{"compound": "Mg4CuAg2", "space_group": "R-3m, No. 166", "method": "r2SCAN", "formation energy [eV/atom]": -0.09}
{"compound": "KAlSe2", "space_group": "I4/mcm, No. 140", "method": "optB88-vdW", "formation energy [eV/atom]": -1.31}
{"compound": "aluminum phosphide", "space_group": "P42/mnm, No. 136", "system": "with the lattice vectors of AlAs", "method": "PET-OMat-S (machine-learned potential)", "wavenumber of the lowest-lying optical phonon at the Brillouin zone centre (negative if imaginary) [cm⁻¹]": 80.70}
{"compound": "arsenopyrite-type iridium pernitride", "system": "-1.2% [010] uniaxial strain", "method": "HSE06", "volume per atom [A^3/atom]": 8.9}
{"compound": "Cs2Cd2SPo2", "space_group": "C2/m", "method": "HSE06", "lattice constant a [Å]": 15.05, "lattice constant b [Å]": 4.780, "c-axis length [Å]": 9.216, "density [g/cc]": 5.545, "mean nearest-neighbor separation [Å]": 2.905, "conventional-cell β [degrees]": 121.8}
{"compound": "WReS3Te", "space_group": "P3m1", "method": "rVV10", "elastic stiffness constant C33 [GPa]": 56.40, "elastic stiffness constant C44 [GPa]": 11.06, "ν_VRH": 0.257}
{"compound": "MoFe3Si2", "space_group": "P4/mmm", "system": "+0.8% uniaxial strain along [001]", "method": "r2SCAN", "volume per atom [A^3/atom]": 11.0}
{"compound": "NbGaF6", "space_group": "P312, No. 149", "system": "+1.6% biaxial strain parallel to (0001), zero out-of-plane strain", "method": "r2SCAN", "remark": "doubtful: it relaxed to a cell whose proportions differ from the given one's by over 8%", "wavenumber of the lowest-lying optical phonon at the Brillouin zone centre (negative if imaginary) [cm⁻¹]": -58.38, "average high-frequency dielectric constant": 2.466, "long-wavelength index of refraction (isotropic average)": 1.571, "Δn (ne − no)": 0.063}
{"compound": "BaCaW2S8", "space_group": "I-4, No. 82", "method": "TASK", "hole effective mass mh* harmonically averaged over directions [m_e]": 1.505}
{"compound": "InGa7Se6S2", "space_group": "P3m1, No. 156", "system": "pressurized to 0.5 GPa", "method": "r²SCAN+D3(BJ)", "lattice constant a [Å]": 3.732, "c-axis length [Å]": 31.74, "density [g/cc]": 4.949, "mean nearest-neighbor separation [Å]": 2.440, "minimum distance from Ga to its nearest neighbors [Å]": 2.371, "first-shell Ga bond distance (max.) [Å]": 2.600}
{"compound": "RuCoGa2", "space_group": "P4/mmm, No. 123", "method": "HSE06", "electronic density of states near the Fermi level (within about 0.2 eV) [states/eV per atom]": 0.233, "mean Fermi speed [10⁵ m/s]": 8.833, "G_Hill [GPa]": 118.3, "Hill-averaged Young's modulus [GPa]": 300.1, "elastic stiffness constant C11 [GPa]": 372.1, "elastic stiffness constant C12 [GPa]": 126.6}
{"compound": "AgLaPt", "space_group": "P4/nmm, No. 129", "system": "with the lattice vectors of MgLaPt", "method": "r²SCAN+SOC", "calculated bandgap [eV]": 0.00}